First-principles data

When Cu4BaAs3 in #123 is calculated with r2SCAN, the elastic tensor component C11 is 144 GPa, the elastic tensor component C12 is 30.3 GPa, the elastic tensor component C13 is 56.5 GPa, the elastic tensor component C33 is 91.7 GPa, the elastic tensor component C44 is 24.3 GPa and the elastic tensor component C66 is 17.9 GPa.